First-principles data

| Compound | Case | Functional | Remark | Result |
|---|---|---|---|---|
| α-cristobalite SiO2(101) with 4.9 single silanols per nm² | reaction O-H* + BEt3 → O-BEt2* + C2H6 (first ligand exchange), 1.63 nm² cell | transition-state theory on HSE06-D3(BJ)//r2SCAN+rVV10 with a ωB97M-V cluster correction | r2SCAN+rVV10 missed its lab check on barriers | common logarithm of the rate coefficient in s⁻¹ for reaction from the adsorbed state at T = 100 °C -1.6; common logarithm of the rate coefficient in s⁻¹ for reaction from the adsorbed state at T = 200 °C 1.2; common logarithm of the rate coefficient in s⁻¹ for reaction from the adsorbed state at T = 300 °C 3.1; common logarithm of the rate coefficient in s⁻¹ for reaction from the adsorbed state at T = 400 °C 4.4 |
| NH2/NH-terminated β-Si3N4(0001) (6.0 and 6.0 nm⁻², respectively) | reaction Al-N-H* + AlCl3 → Al-N-AlCl2* + HCl (next cycle's ligand exchange; following N-H* + AlMe3 → N-AlMe2* + CH4 and then N-AlMe2* + NH3 → N-AlMe(NH2)* + CH4 and then N-AlMe(NH2)* + NH3 → N-Al(NH2)2* + CH4; the grafted Al is bonded to one N and two NH2 of the surface), periodic cell with a 1.50 nm² cross section | transition-state theory on r2SCAN+rVV10 | this method missed its lab check on barriers; the products lie above the transition state | common logarithm of the rate coefficient in s⁻¹ for reaction from the adsorbed state at T = 100 °C 1.5; common logarithm of the rate coefficient in s⁻¹ for reaction from the adsorbed state at T = 200 °C 3.8; common logarithm of the rate coefficient in s⁻¹ for reaction from the adsorbed state at T = 300 °C 5.3; common logarithm of the rate coefficient in s⁻¹ for reaction from the adsorbed state at T = 400 °C 6.3 |
| Ge(100) (2×1) surface with two H per dimer, one on each dimer atom | reaction Ge-H* + AlCl3 → Ge-Cl* + AlHCl2 (ligand's swap with surface hydrogen), 1.28 nm² slab cell | transition-state theory on ωB97M-V//r2SCAN+rVV10 with a CCSD(T) cluster correction | not checked against measurements; the products lie above the transition state | log10 of the rate coefficient in s⁻¹ for crossing the barrier out of the adsorbed state at 300 °C 3.7; log10 of the rate coefficient in s⁻¹ for crossing the barrier out of the adsorbed state at 400 °C 5.0 |